Within HSE06, InSeS [P21/c] is found to have an assured m*_DOS,h (HSE06) of 2.40 m₀.